Relaxed structures from a DFT study of an Al vacancy near the interface of pseudomorphic Al0.25Ga0.75N on GaN(0001)

They can include metastable forms and reference structures, such as a clean host or a free molecule. Learned potentials proposed many of the starting structures, and made any amorphous part.

A periodic cell (Al19Ga140N160, charge +3), relaxed in r2SCAN:
319
Lattice="12.7344 0 0 0 11.0283 0 0 0 25.7721" pbc="T T T"
N 0.002 1.847 0.72
N 3.188 1.846 0.667
N 9.55 1.846 0.668
N 6.369 1.851 0.712
N 1.594 4.602 0.718
N 4.782 4.601 0.712
N 7.957 4.601 0.713
N 11.145 4.601 0.719
N 0.003 7.36 0.674
N 3.187 7.363 0.718
N 6.369 7.361 0.672
N 9.551 7.362 0.72
N 1.596 10.117 0.718
N 4.776 10.12 0.714
N 7.962 10.12 0.716
N 11.143 10.116 0.721
Ga 1.6 0.93 1.35
Ga 3.187 3.677 1.349
Ga 9.551 3.677 1.349
Ga 4.783 6.444 1.35
Ga 6.368 9.194 1.349
Ga 4.773 0.932 1.351
Ga 7.965 0.932 1.352
Ga 11.137 0.93 1.35
Ga 0.001 3.684 1.362
Ga 6.369 3.684 1.364
Ga 1.588 6.445 1.351
Ga 7.955 6.443 1.351
Ga 11.149 6.444 1.351
Ga 0.002 9.191 1.352
Ga 3.186 9.2 1.361
Ga 9.551 9.199 1.363
N 1.592 0.924 3.3
N 4.772 0.925 3.301
N 7.957 0.924 3.302
N 11.136 0.924 3.301
N 3.182 3.677 3.299
N 6.364 3.679 3.309
N 9.546 3.677 3.3
N 12.731 3.68 3.307
N 1.587 6.438 3.3
N 4.775 6.437 3.299
N 7.954 6.436 3.3
N 11.141 6.438 3.3
N 3.182 9.195 3.307
N 6.365 9.193 3.3
N 9.546 9.194 3.309
N 12.731 9.192 3.301
Ga 3.181 1.841 3.941
Ga 6.364 1.841 3.941
Ga 9.547 1.841 3.943
Ga 12.731 1.841 3.936
Ga 1.589 4.599 3.935
Ga 4.772 4.599 3.938
Ga 7.957 4.598 3.939
Ga 11.138 4.599 3.937
Ga 3.181 7.354 3.935
Ga 6.364 7.355 3.939
Ga 9.548 7.354 3.937
Ga 12.73 7.355 3.94
Ga 1.588 10.113 3.935
Ga 4.774 10.114 3.938
Ga 7.955 10.114 3.94
Ga 11.14 10.113 3.937
N 3.178 1.836 5.896
N 6.361 1.837 5.9
N 9.542 1.837 5.9
N 12.726 1.837 5.892
N 1.583 4.594 5.89
N 4.769 4.594 5.895
N 7.951 4.594 5.897
N 11.134 4.595 5.893
N 3.177 7.351 5.89
N 6.361 7.351 5.893
N 9.543 7.35 5.894
N 12.725 7.351 5.894
N 1.583 10.108 5.891
N 4.77 10.109 5.896
N 7.952 10.11 5.899
N 11.135 10.108 5.894
Ga 1.581 0.917 6.517
Ga 4.768 0.917 6.524
Ga 7.952 0.918 6.528
Ga 11.136 0.916 6.521
Ga 3.174 3.677 6.517
Ga 6.359 3.675 6.525
Ga 9.544 3.676 6.522
Ga 12.725 3.675 6.52
Ga 1.583 6.432 6.519
Ga 4.768 6.434 6.52
Ga 7.952 6.433 6.522
Ga 11.134 6.431 6.524
Ga 3.174 9.188 6.518
Ga 6.36 9.187 6.521
Ga 9.545 9.187 6.523
Ga 12.726 9.188 6.521
N 1.577 0.913 8.478
N 4.766 0.913 8.495
N 7.947 0.914 8.501
N 11.13 0.912 8.485
N 3.168 3.673 8.478
N 6.355 3.67 8.498
N 9.54 3.672 8.486
N 12.719 3.672 8.484
N 1.579 6.429 8.478
N 4.765 6.432 8.481
N 7.949 6.427 8.484
N 11.129 6.427 8.488
N 3.17 9.184 8.481
N 6.358 9.18 8.486
N 9.541 9.18 8.489
N 12.722 9.185 8.482
Ga 3.163 1.836 9.09
Ga 6.355 1.833 9.108
Ga 9.547 1.838 9.101
Ga 12.722 1.833 9.103
Ga 1.576 4.593 9.102
Ga 4.754 4.596 9.096
Ga 7.954 4.594 9.103
Ga 11.129 4.591 9.112
Ga 3.169 7.345 9.102
Ga 6.358 7.341 9.109
Ga 9.538 7.341 9.114
Ga 12.722 7.346 9.104
Ga 1.577 10.104 9.102
Ga 4.763 10.094 9.095
Ga 7.949 10.095 9.101
Ga 11.133 10.102 9.107
N 3.157 1.833 11.057
N 6.351 1.828 11.124
N 9.545 1.838 11.078
N 12.717 1.829 11.07
N 1.572 4.59 11.065
N 4.745 4.598 11.063
N 7.95 4.59 11.078
N 11.117 4.586 11.084
N 3.165 7.34 11.067
N 6.361 7.335 11.078
N 9.53 7.331 11.089
N 12.717 7.343 11.067
N 1.573 10.102 11.069
N 4.763 10.085 11.07
N 7.946 10.089 11.078
N 11.128 10.099 11.076
Ga 4.719 0.888 11.633
Ga 7.979 0.891 11.643
Ga 6.34 3.714 11.643
Ga 1.569 0.908 11.688
Ga 11.136 0.906 11.693
Ga 3.157 3.673 11.69
Ga 9.532 3.673 11.712
Ga 12.718 3.67 11.683
Ga 1.573 6.424 11.695
Ga 4.755 6.434 11.7
Ga 7.943 6.417 11.722
Ga 11.133 6.425 11.7
Ga 3.157 9.172 11.68
Ga 6.353 9.167 11.693
Ga 9.546 9.168 11.689
Ga 12.721 9.176 11.694
N 3.154 3.627 13.646
N 6.324 3.679 13.646
N 12.707 3.668 13.641
N 3.164 9.182 13.64
N 1.603 0.927 13.661
N 4.711 0.911 13.667
N 7.981 0.917 13.686
N 11.092 0.921 13.669
N 9.509 3.634 13.71
N 1.544 6.442 13.665
N 7.905 6.393 13.726
N 11.157 6.441 13.674
N 4.792 6.45 13.657
N 6.357 9.135 13.676
N 12.72 9.144 13.667
N 9.533 9.164 13.655
Ga 6.339 1.827 13.847
Al 3.148 1.846 14.235
Ga 4.757 10.073 14.245
Al 9.552 1.831 14.253
Ga 12.719 1.833 14.253
Ga 7.897 4.536 14.318
Ga 1.571 4.589 14.27
Ga 4.719 4.601 14.32
Ga 11.128 4.592 14.267
Ga 3.166 7.337 14.27
Al 6.344 7.325 14.273
Ga 9.534 7.319 14.281
Al 12.722 7.342 14.261
Ga 1.573 10.101 14.265
Ga 7.946 10.073 14.256
Ga 11.133 10.09 14.266
N 3.153 1.856 16.142
N 9.577 1.835 16.161
N 12.721 1.881 16.224
N 1.521 4.575 16.232
N 4.676 4.648 16.194
N 11.158 4.577 16.236
N 6.357 7.348 16.179
N 12.719 7.348 16.163
N 3.158 7.406 16.232
N 1.611 10.104 16.235
N 4.743 10.08 16.223
N 7.983 10.066 16.232
N 11.101 10.073 16.236
N 9.521 7.336 16.251
N 7.84 4.465 16.428
Ga 1.543 0.924 16.84
Ga 11.197 0.887 16.848
Ga 3.191 3.718 16.811
Al 12.733 3.681 16.834
Ga 1.578 6.43 16.826
Ga 4.752 6.407 16.81
Al 9.573 9.132 16.84
Ga 0 9.169 16.842
Al 3.141 9.163 16.83
Ga 4.448 0.769 16.917
Ga 8.273 0.751 16.941
Ga 9.649 3.628 16.902
Ga 11.152 6.433 16.854
Ga 7.91 6.462 16.906
Ga 6.355 9.164 16.862
N 6.976 3.541 17.062
N 6.808 3.612 18.328
N 0.014 3.678 18.726
N 3.194 9.225 18.72
N 9.565 9.204 18.725
N 8.033 0.924 18.796
N 11.128 0.942 18.796
N 1.641 0.957 18.79
N 4.757 0.97 18.764
N 3.187 3.649 18.786
N 9.622 3.641 18.823
N 1.569 6.466 18.793
N 4.819 6.486 18.79
N 7.947 6.508 18.834
N 11.19 6.464 18.806
N 0.012 9.165 18.797
N 6.373 9.166 18.805
Ga 6.402 1.818 19.335
Ga 0.015 1.857 19.428
Al 3.172 1.87 19.427
Al 9.604 1.851 19.449
Ga 1.559 4.616 19.416
Ga 11.206 4.618 19.442
Ga 8.1 4.69 19.425
Al 0.013 7.37 19.415
Ga 3.162 7.407 19.414
Al 6.373 7.372 19.438
Ga 9.593 7.392 19.44
Ga 1.597 10.126 19.419
Ga 4.781 10.093 19.437
Ga 7.981 10.069 19.447
Ga 11.157 10.112 19.425
Ga 4.548 4.756 19.471
N 9.566 1.85 21.306
N 3.194 1.852 21.29
N 6.381 1.918 21.268
N 4.82 4.595 21.336
N 7.937 4.592 21.332
N 0.011 7.366 21.295
N 6.375 7.374 21.307
N 0.011 1.889 21.368
N 1.571 4.59 21.361
N 11.191 4.593 21.377
N 3.194 7.41 21.359
N 9.564 7.408 21.376
N 1.633 10.106 21.362
N 4.754 10.116 21.363
N 8 10.107 21.372
N 11.119 10.103 21.367
Ga 1.604 0.931 21.992
Ga 4.781 0.95 21.971
Ga 7.977 0.944 21.975
Ga 11.154 0.929 21.999
Al 0.011 3.687 21.996
Ga 3.175 3.671 21.998
Al 6.384 3.696 21.957
Ga 9.571 3.681 21.994
Ga 1.591 6.455 21.99
Ga 4.792 6.479 22.002
Ga 7.963 6.463 21.993
Ga 11.166 6.456 21.999
Ga 0.01 9.193 21.99
Al 3.187 9.211 21.989
Ga 6.376 9.203 22.002
Al 9.566 9.207 21.999
N 6.373 3.688 23.835
N 1.635 0.952 23.93
N 4.755 0.958 23.909
N 7.992 0.957 23.912
N 11.114 0.951 23.935
N 3.193 3.649 23.926
N 9.554 3.65 23.927
N 0.008 3.687 23.873
N 1.565 6.466 23.93
N 4.816 6.463 23.93
N 7.929 6.463 23.928
N 11.184 6.466 23.937
N 0.007 9.162 23.931
N 3.192 9.204 23.866
N 6.372 9.164 23.934
N 9.555 9.205 23.875
Ga 6.373 1.86 24.545
Ga 4.789 4.602 24.546
Ga 7.958 4.603 24.546
Ga 4.777 10.123 24.547
Ga 7.968 10.123 24.549
Al 3.192 1.848 24.552
Al 9.555 1.85 24.551
Ga 0.007 1.854 24.553
Ga 1.592 4.607 24.552
Ga 11.154 4.605 24.551
Al 0.006 7.365 24.558
Ga 3.187 7.372 24.552
Al 6.374 7.364 24.558
Ga 9.557 7.369 24.552
Ga 1.601 10.118 24.55
Ga 11.146 10.117 24.554

A periodic cell (Al19Ga140N160, charge +2, net moment 1 μB), relaxed in r2SCAN:
319
Lattice="12.7344 0 0 0 11.0283 0 0 0 25.7721" pbc="T T T"
N 3.183 1.828 0.669
N 6.365 1.831 0.711
N 9.548 1.829 0.663
N 12.733 1.829 0.718
N 1.59 4.582 0.714
N 4.777 4.582 0.712
N 7.954 4.582 0.707
N 11.14 4.582 0.709
N 3.185 7.341 0.715
N 6.366 7.337 0.661
N 9.546 7.341 0.708
N 12.733 7.34 0.671
N 1.592 10.096 0.72
N 4.772 10.097 0.718
N 7.958 10.097 0.714
N 11.139 10.097 0.716
Ga 1.596 0.912 1.345
Ga 4.769 0.912 1.344
Ga 7.963 0.912 1.341
Ga 11.134 0.912 1.341
Ga 3.183 3.659 1.345
Ga 9.548 3.66 1.341
Ga 1.585 6.425 1.344
Ga 4.781 6.424 1.344
Ga 7.951 6.424 1.341
Ga 11.144 6.425 1.339
Ga 6.367 9.17 1.341
Ga 12.732 9.173 1.345
Ga 6.366 3.665 1.356
Ga 12.731 3.666 1.353
Ga 3.182 9.178 1.357
Ga 9.548 9.178 1.352
N 1.594 0.917 3.299
N 4.773 0.917 3.298
N 7.959 0.917 3.295
N 11.139 0.917 3.295
N 0 3.674 3.304
N 3.184 3.671 3.299
N 6.366 3.673 3.305
N 9.549 3.671 3.294
N 1.591 6.43 3.298
N 4.777 6.43 3.299
N 7.956 6.43 3.296
N 11.143 6.431 3.293
N -0.001 9.185 3.298
N 3.184 9.186 3.307
N 6.367 9.183 3.296
N 9.55 9.186 3.301
Ga -0.001 1.834 3.932
Ga 3.184 1.836 3.939
Ga 6.368 1.835 3.934
Ga 9.55 1.835 3.934
Ga 1.593 4.592 3.934
Ga 4.775 4.593 3.936
Ga 7.96 4.593 3.933
Ga 11.141 4.593 3.93
Ga -0.001 7.349 3.934
Ga 3.184 7.348 3.935
Ga 6.367 7.35 3.938
Ga 9.55 7.349 3.93
Ga 1.591 10.107 3.934
Ga 4.777 10.107 3.932
Ga 7.958 10.107 3.93
Ga 11.142 10.107 3.932
N 0 1.841 5.89
N 3.185 1.844 5.897
N 6.368 1.844 5.893
N 9.552 1.842 5.89
N 1.595 4.599 5.894
N 4.777 4.6 5.897
N 7.96 4.599 5.892
N 11.143 4.6 5.887
N 0.001 7.357 5.89
N 3.186 7.357 5.895
N 6.367 7.358 5.896
N 9.552 7.358 5.888
N 1.593 10.114 5.892
N 4.777 10.115 5.891
N 7.959 10.115 5.888
N 11.143 10.114 5.889
Ga 1.591 0.924 6.521
Ga 4.778 0.924 6.521
Ga 7.961 0.924 6.52
Ga 11.143 0.924 6.521
Ga -0.001 3.68 6.518
Ga 3.186 3.681 6.526
Ga 6.369 3.681 6.524
Ga 9.554 3.68 6.519
Ga 1.591 6.439 6.518
Ga 4.777 6.438 6.525
Ga 7.963 6.44 6.518
Ga 11.143 6.438 6.518
Ga -0.001 9.196 6.519
Ga 3.185 9.198 6.521
Ga 6.37 9.2 6.522
Ga 9.551 9.197 6.52
N 1.593 0.931 8.484
N 4.779 0.931 8.484
N 7.961 0.933 8.48
N 11.143 0.932 8.482
N 0.002 3.687 8.48
N 3.189 3.687 8.497
N 6.37 3.689 8.495
N 9.556 3.686 8.479
N 1.593 6.446 8.48
N 4.778 6.445 8.495
N 7.964 6.448 8.478
N 11.144 6.446 8.477
N 0.001 9.203 8.48
N 3.188 9.207 8.486
N 6.371 9.21 8.485
N 9.55 9.207 8.483
Ga -0.001 1.849 9.108
Ga 3.187 1.841 9.105
Ga 6.373 1.844 9.107
Ga 9.551 1.849 9.113
Ga 1.588 4.61 9.099
Ga 4.781 4.608 9.112
Ga 7.972 4.613 9.101
Ga 11.144 4.61 9.105
Ga 3.179 7.37 9.099
Ga 6.378 7.373 9.096
Ga 9.557 7.369 9.107
Ga 12.732 7.366 9.104
Ga 1.589 10.122 9.108
Ga 4.78 10.126 9.116
Ga 7.963 10.129 9.117
Ga 11.145 10.124 9.11
N 3.19 1.842 11.079
N 0.001 1.853 11.073
N 6.372 1.852 11.078
N 9.546 1.853 11.075
N 1.592 4.616 11.07
N 4.783 4.616 11.12
N 7.98 4.623 11.064
N 11.147 4.618 11.066
N 0.003 7.369 11.065
N 3.178 7.379 11.071
N 6.38 7.386 11.061
N 9.558 7.377 11.067
N 1.589 10.127 11.074
N 4.782 10.14 11.088
N 7.961 10.144 11.086
N 11.148 10.13 11.072
Ga 4.784 6.497 11.642
Ga 1.585 0.932 11.7
Ga 4.79 0.944 11.726
Ga 7.96 0.948 11.732
Ga 11.139 0.937 11.705
Ga 3.158 3.673 11.651
Ga 6.42 3.682 11.657
Ga 9.566 3.692 11.705
Ga 12.728 3.692 11.689
Ga 1.585 6.456 11.694
Ga 7.973 6.461 11.698
Ga 11.144 6.454 11.702
Ga 3.183 9.223 11.689
Ga 6.378 9.221 11.706
Ga 9.554 9.214 11.696
Ga 12.73 9.205 11.7
N 0.014 3.694 13.643
N 7.934 6.493 13.646
N 3.192 9.219 13.65
N 9.545 9.231 13.649
N 1.627 0.955 13.67
N 4.773 0.982 13.719
N 7.956 0.998 13.727
N 11.11 0.958 13.672
N 3.188 3.654 13.683
N 6.403 3.718 13.655
N 9.568 3.657 13.652
N 1.568 6.468 13.67
N 4.81 6.496 13.67
N 11.175 6.475 13.666
N 0 9.171 13.668
N 6.372 9.188 13.676
Ga 4.792 4.627 13.868
Al 6.399 7.387 14.248
Al 3.184 1.837 14.267
Al 9.555 1.873 14.278
Ga 12.73 1.856 14.275
Ga 1.585 4.619 14.267
Ga 8.009 4.65 14.331
Ga 11.146 4.617 14.279
Ga 3.171 7.385 14.257
Ga 9.555 7.386 14.283
Al 12.73 7.37 14.265
Ga 1.583 10.125 14.27
Ga 4.787 10.134 14.282
Ga 11.143 10.133 14.283
Ga 7.962 10.155 14.29
Ga 6.36 1.936 14.365
N 6.398 7.39 16.148
N 3.172 1.802 16.166
N 0.007 1.884 16.239
N 9.562 1.861 16.173
N 1.608 4.581 16.237
N 11.232 4.599 16.23
N 8.109 4.691 16.19
N 0.02 7.354 16.163
N 3.185 7.394 16.228
N 9.575 7.456 16.235
N 1.613 10.085 16.233
N 4.749 10.098 16.249
N 11.122 10.116 16.243
N 7.985 10.171 16.255
N 6.303 2.028 16.473
Ga 9.564 3.709 16.817
Al 12.724 3.676 16.846
Ga 8.002 6.429 16.824
Ga 11.143 6.45 16.831
Al 3.163 9.222 16.845
Al 9.56 9.229 16.846
Ga 12.719 9.178 16.848
Ga 1.546 0.882 16.858
Ga 4.719 0.889 16.909
Ga 11.137 0.937 16.852
Ga 8.005 0.997 16.912
Ga 2.982 3.492 16.949
Ga 1.578 6.441 16.862
Ga 4.82 6.782 16.936
Ga 6.405 9.246 16.861
N 5.929 3.291 17.108
N 6.266 3.466 18.491
N 0.005 3.657 18.732
N 3.178 9.149 18.728
N 9.551 9.172 18.735
N 1.618 0.911 18.804
N 4.709 0.872 18.836
N 8.007 0.9 18.841
N 11.113 0.921 18.805
N 3.161 3.597 18.816
N 9.564 3.603 18.781
N 1.555 6.429 18.803
N 4.816 6.407 18.778
N 7.919 6.425 18.782
N 11.174 6.435 18.79
N 6.365 9.121 18.804
N 12.731 9.133 18.8
Ga 7.97 4.553 19.291
Ga 6.359 1.719 19.431
Al 9.564 1.819 19.425
Ga 12.727 1.826 19.426
Ga 4.776 4.532 19.356
Ga 1.553 4.585 19.444
Ga 11.144 4.579 19.407
Ga 3.153 7.333 19.437
Al 6.398 7.325 19.423
Ga 9.556 7.337 19.406
Al 12.72 7.337 19.413
Ga 4.758 10.045 19.441
Ga 1.585 10.076 19.427
Ga 7.979 10.067 19.434
Ga 11.136 10.09 19.42
Al 3.168 1.777 19.454
N 3.176 1.811 21.315
N 9.551 1.812 21.302
N 4.815 4.539 21.299
N 7.894 4.53 21.27
N 6.359 7.325 21.289
N 12.732 7.33 21.294
N 6.359 1.845 21.354
N 12.732 1.854 21.371
N 1.556 4.554 21.374
N 11.17 4.555 21.357
N 3.184 7.36 21.367
N 9.544 7.362 21.356
N 1.624 10.065 21.37
N 4.738 10.056 21.379
N 7.986 10.061 21.375
N 11.106 10.067 21.369
Ga 7.948 6.394 21.949
Ga 1.586 0.896 21.996
Ga 4.761 0.89 21.993
Ga 7.97 0.896 21.983
Ga 11.134 0.899 21.988
Ga 3.183 3.644 21.977
Al 6.364 3.645 21.958
Ga 9.536 3.647 21.953
Al 12.723 3.652 21.986
Ga 1.575 6.417 21.992
Ga 4.784 6.402 21.97
Ga 11.144 6.414 21.977
Al 3.179 9.164 21.993
Ga 6.366 9.153 21.992
Al 9.549 9.162 21.982
Ga 12.728 9.159 21.986
N 6.362 3.657 23.843
N 1.623 0.92 23.937
N 4.739 0.918 23.933
N 7.989 0.92 23.927
N 11.105 0.921 23.932
N 3.185 3.62 23.92
N 9.54 3.622 23.906
N 12.73 3.658 23.868
N 1.554 6.435 23.932
N 4.807 6.426 23.914
N 7.92 6.424 23.902
N 11.175 6.436 23.924
N 6.364 9.127 23.933
N 12.732 9.132 23.931
N 3.18 9.168 23.873
N 9.547 9.169 23.866
Al 3.181 1.821 24.549
Ga 6.365 1.826 24.538
Al 9.546 1.825 24.541
Ga 12.73 1.826 24.546
Ga 1.585 4.574 24.541
Ga 4.78 4.572 24.54
Ga 7.95 4.573 24.533
Ga 11.138 4.576 24.533
Ga 3.183 7.335 24.542
Al 6.367 7.326 24.538
Ga 9.544 7.334 24.532
Ga 1.592 10.087 24.548
Ga 4.769 10.085 24.547
Ga 7.961 10.087 24.541
Ga 11.134 10.088 24.542
Al 12.729 7.335 24.55

A periodic cell (Al19Ga140N160, charge +1, net moment 2 μB), relaxed in r2SCAN:
319
Lattice="12.7344 0 0 0 11.0283 0 0 0 25.7721" pbc="T T T"
N 3.182 1.839 0.672
N 6.366 1.841 0.715
N 9.549 1.839 0.672
N 12.733 1.841 0.718
N 1.589 4.595 0.718
N 4.776 4.595 0.715
N 7.955 4.595 0.715
N 11.142 4.595 0.717
N 3.182 7.355 0.718
N 6.366 7.353 0.672
N 9.549 7.355 0.717
N 12.733 7.353 0.672
N 1.592 10.109 0.717
N 4.772 10.109 0.718
N 7.959 10.109 0.718
N 11.139 10.109 0.717
Ga 1.595 0.923 1.344
Ga 4.769 0.923 1.344
Ga 7.962 0.923 1.344
Ga 11.136 0.923 1.344
Ga 3.182 3.671 1.344
Ga 9.549 3.671 1.344
Ga 1.585 6.437 1.344
Ga 4.779 6.437 1.344
Ga 7.952 6.437 1.344
Ga 11.146 6.437 1.344
Ga 6.365 9.185 1.345
Ga 12.733 9.185 1.344
Ga 6.365 3.677 1.355
Ga 12.733 3.677 1.356
Ga 3.182 9.191 1.356
Ga 9.549 9.191 1.356
N 1.592 0.921 3.297
N 4.772 0.921 3.297
N 7.959 0.921 3.297
N 11.139 0.921 3.297
N 3.182 3.675 3.297
N 6.366 3.677 3.304
N 9.549 3.675 3.297
N 12.733 3.677 3.304
N 1.588 6.435 3.297
N 4.776 6.435 3.297
N 7.955 6.435 3.297
N 11.143 6.435 3.297
N 3.182 9.191 3.304
N 6.366 9.189 3.297
N 9.549 9.191 3.304
N 12.733 9.189 3.297
Ga 3.182 1.839 3.937
Ga 6.366 1.838 3.934
Ga 9.549 1.839 3.937
Ga 12.733 1.838 3.933
Ga 1.591 4.596 3.934
Ga 4.773 4.596 3.934
Ga 7.958 4.596 3.934
Ga 11.14 4.596 3.933
Ga 3.182 7.352 3.934
Ga 6.366 7.353 3.937
Ga 9.549 7.352 3.933
Ga 12.733 7.353 3.937
Ga 1.589 10.11 3.933
Ga 4.775 10.111 3.933
Ga 7.957 10.111 3.933
Ga 11.142 10.11 3.933
N -0.001 1.838 5.888
N 3.182 1.839 5.891
N 6.366 1.839 5.889
N 9.55 1.839 5.891
N 1.591 4.596 5.888
N 4.774 4.596 5.889
N 7.958 4.596 5.889
N 11.141 4.596 5.888
N -0.001 7.353 5.89
N 3.183 7.352 5.889
N 6.366 7.353 5.891
N 9.55 7.352 5.888
N 1.59 10.11 5.888
N 4.774 10.11 5.888
N 7.958 10.11 5.888
N 11.142 10.11 5.888
Ga 1.589 0.919 6.521
Ga 4.774 0.919 6.522
Ga 7.957 0.919 6.522
Ga 11.142 0.919 6.521
Ga 3.182 3.678 6.522
Ga 6.366 3.677 6.522
Ga 9.55 3.678 6.522
Ga 12.733 3.676 6.521
Ga 1.59 6.434 6.522
Ga 4.773 6.434 6.522
Ga 7.958 6.434 6.522
Ga 11.141 6.434 6.521
Ga 3.182 9.191 6.521
Ga 6.366 9.192 6.52
Ga 9.55 9.191 6.521
Ga 12.733 9.191 6.522
N 1.589 0.919 8.477
N 4.775 0.919 8.479
N 7.957 0.919 8.479
N 11.143 0.919 8.477
N -0.001 3.676 8.479
N 3.183 3.678 8.479
N 6.366 3.677 8.483
N 9.55 3.678 8.479
N 1.59 6.434 8.478
N 4.773 6.433 8.48
N 7.959 6.434 8.479
N 11.142 6.434 8.477
N -0.001 9.191 8.478
N 3.182 9.191 8.48
N 6.366 9.192 8.476
N 9.55 9.191 8.479
Ga -0.001 1.837 9.11
Ga 3.18 1.838 9.104
Ga 6.366 1.837 9.11
Ga 9.552 1.838 9.104
Ga 1.59 4.597 9.109
Ga 4.773 4.596 9.11
Ga 7.96 4.597 9.11
Ga 11.142 4.597 9.108
Ga -0.001 7.353 9.109
Ga 3.181 7.352 9.109
Ga 6.366 7.354 9.104
Ga 9.552 7.352 9.108
Ga 1.589 10.11 9.111
Ga 4.775 10.109 9.108
Ga 7.957 10.109 9.108
Ga 11.143 10.11 9.11
N -0.001 1.836 11.069
N 3.179 1.837 11.06
N 6.366 1.836 11.075
N 9.553 1.837 11.059
N 1.592 4.598 11.068
N 4.773 4.597 11.075
N 7.961 4.598 11.075
N 11.142 4.598 11.067
N -0.001 7.352 11.066
N 3.18 7.351 11.068
N 6.366 7.356 11.06
N 9.553 7.351 11.068
N 1.587 10.111 11.07
N 4.776 10.109 11.068
N 7.956 10.109 11.067
N 11.145 10.111 11.07
Ga 1.59 0.919 11.703
Ga 4.766 0.917 11.692
Ga 7.966 0.917 11.692
Ga 11.142 0.919 11.702
Ga -0.001 3.676 11.69
Ga 3.176 3.671 11.693
Ga 6.367 3.676 11.681
Ga 9.557 3.672 11.692
Ga 1.588 6.434 11.703
Ga 4.775 6.442 11.693
Ga 7.957 6.443 11.692
Ga 11.144 6.435 11.703
Ga -0.001 9.188 11.704
Ga 3.18 9.191 11.691
Ga 6.366 9.191 11.702
Ga 9.552 9.191 11.69
N -0.001 3.675 13.642
N 3.18 9.191 13.642
N 9.551 9.192 13.642
N 1.62 0.936 13.668
N 4.735 0.935 13.655
N 7.997 0.936 13.655
N 11.112 0.936 13.668
N 3.178 3.636 13.657
N 9.556 3.636 13.655
N 6.367 3.677 13.663
N 1.56 6.449 13.668
N 4.807 6.459 13.658
N 7.926 6.461 13.655
N 11.172 6.45 13.668
N 6.366 9.16 13.669
N 12.733 9.153 13.668
Ga 6.365 1.83 14.233
Ga 4.77 4.599 14.236
Ga 7.966 4.601 14.232
Ga -0.001 1.838 14.278
Al 3.179 1.836 14.262
Al 9.554 1.837 14.262
Ga 1.588 4.594 14.275
Ga 11.144 4.595 14.275
Al -0.001 7.352 14.268
Ga 3.18 7.355 14.275
Al 6.367 7.358 14.262
Ga 9.553 7.356 14.275
Ga 1.588 10.108 14.278
Ga 4.77 10.108 14.275
Ga 7.962 10.109 14.275
Ga 11.144 10.109 14.278
N 6.364 1.576 16.154
N 3.173 1.833 16.165
N 9.559 1.835 16.165
N -0.001 1.874 16.24
N 1.546 4.579 16.237
N 11.188 4.58 16.237
N 4.559 4.721 16.159
N 8.184 4.729 16.153
N 0 7.352 16.165
N 3.169 7.397 16.238
N 6.367 7.363 16.165
N 9.565 7.403 16.237
N 1.616 10.092 16.239
N 4.732 10.075 16.238
N 7.998 10.079 16.238
N 11.117 10.094 16.239
Ga 1.582 0.914 16.85
Ga 11.15 0.915 16.85
Al -0.001 3.67 16.846
Ga 1.579 6.436 16.848
Ga 11.153 6.438 16.847
Al 3.166 9.192 16.846
Ga 6.366 9.198 16.849
Al 9.566 9.196 16.845
Ga 12.733 9.18 16.847
Ga 4.711 0.892 16.871
Ga 8.02 0.897 16.872
Ga 3.132 3.636 16.873
Ga 9.601 3.637 16.872
Ga 4.782 6.5 16.872
Ga 7.954 6.504 16.87
N 12.732 3.674 18.735
N 3.177 9.192 18.735
N 9.553 9.193 18.735
N 1.622 0.939 18.805
N 4.73 0.932 18.811
N 8 0.933 18.811
N 11.108 0.94 18.805
N 3.171 3.634 18.812
N 9.558 3.634 18.811
N 1.556 6.451 18.804
N 4.804 6.466 18.812
N 7.927 6.467 18.81
N 11.175 6.452 18.803
N 6.365 9.154 18.805
N 12.732 9.153 18.804
N 6.362 3.679 19.004
Al 3.175 1.835 19.428
Ga 6.364 1.79 19.422
Al 9.556 1.836 19.427
Ga 12.733 1.844 19.419
Ga 1.571 4.596 19.422
Ga 4.729 4.622 19.426
Ga 8 4.622 19.421
Ga 11.159 4.596 19.421
Ga 3.168 7.368 19.422
Al 6.366 7.359 19.427
Ga 9.562 7.369 19.421
Al 12.733 7.355 19.413
Ga 1.591 10.108 19.418
Ga 4.762 10.094 19.422
Ga 7.968 10.095 19.422
Ga 11.14 10.108 19.418
N 3.18 1.839 21.307
N 9.55 1.839 21.307
N 6.365 7.355 21.306
N 12.733 7.353 21.299
N 6.365 1.867 21.376
N 12.733 1.877 21.372
N 1.554 4.577 21.372
N 4.796 4.583 21.379
N 7.932 4.583 21.376
N 11.175 4.577 21.371
N 3.179 7.393 21.372
N 9.551 7.393 21.371
N 1.622 10.092 21.371
N 4.739 10.089 21.372
N 7.991 10.089 21.372
N 11.109 10.091 21.371
Ga 1.593 0.922 21.985
Ga 4.76 0.919 21.988
Ga 7.97 0.919 21.988
Ga 11.137 0.922 21.985
Ga 3.173 3.667 21.989
Al 6.364 3.678 21.971
Ga 9.556 3.667 21.987
Al 12.732 3.676 21.985
Ga 1.581 6.439 21.983
Ga 4.777 6.447 21.988
Ga 7.953 6.446 21.987
Ga 11.15 6.439 21.983
Al 3.178 9.192 21.984
Ga 6.365 9.186 21.986
Al 9.552 9.192 21.984
Ga 12.732 9.182 21.981
N 1.624 0.94 23.934
N 4.738 0.94 23.935
N 7.992 0.94 23.935
N 11.106 0.94 23.934
N 3.181 3.637 23.936
N 9.549 3.637 23.934
N 6.365 3.677 23.862
N 12.732 3.677 23.871
N 1.555 6.454 23.933
N 4.808 6.455 23.936
N 7.923 6.455 23.934
N 11.176 6.454 23.933
N 3.181 9.191 23.871
N 6.365 9.152 23.935
N 9.549 9.191 23.871
N 12.732 9.151 23.932
Ga 6.365 1.845 24.54
Ga 12.733 1.844 24.543
Ga 1.585 4.595 24.543
Ga 4.778 4.593 24.54
Ga 7.952 4.593 24.54
Ga 11.146 4.595 24.542
Ga 3.18 7.358 24.543
Ga 9.551 7.358 24.542
Al 12.733 7.354 24.549
Ga 1.593 10.108 24.542
Ga 4.769 10.107 24.543
Ga 7.962 10.107 24.543
Ga 11.138 10.107 24.541
Al 3.18 1.838 24.551
Al 9.55 1.839 24.55
Al 6.365 7.354 24.551
